Computed values

amorphous InGaZnO4 of low density (5.53 g/cm³), O atom (neighbours Ga at 1.85 Å (which has 4 O), Ga at 1.88 Å (4 O), Ga at 1.93 Å (4 O)), defect-free, quenched sample 3, 1 eV broadening, energy scale calibrated to ZnO's measured peak | LAK with a full core hole on r2SCAN geometries (remark: such values missed their lab check; a learned potential made the glass) | onset energy of the oxygen K-edge NEXAFS spectrum at the 0.25 Mb level: 532.37 eV | center of mass of the O K-edge XAS spectrum between 528 and 548 eV: 538.86 eV | O K-edge XAS peak position (1st of 2 peaks): 533.9 eV | O K-edge absorption peak energy (2nd of 2 peaks): 539.1 eV